DFT results

When the product complex of the gas-phase ligand exchange MoCp2Cl2 + BH3 → MoHCp2Cl + BH2Cl (S = 0) is calculated with ωB97X-D3(BJ), the entropy difference ΔS vs. free reactants (298 K, 1 bar) is -158.5 J/(mol K), the Cl–B bond length (additional bond between the reactants) is 2.01 Å, the Cl-B Mayer bond order (extra bond between the reactants) is 0.66 and the total Hirshfeld charge of the reactant 1 fragment is 0.27 e. We ran ωB97X-D3(BJ) on an intermediate in the gas-phase exchange of ligands between PtH3F3 and SiH4 to give PtH4F2 and SiH3F (triplet, whose only reacting bonds are the old Pt-F and the new Si-F) (remark: a species has a lower, rearranged form) and found that its entropy difference ΔS vs. free reactants (298 K, 1 bar) is -92.2 J/(mol K).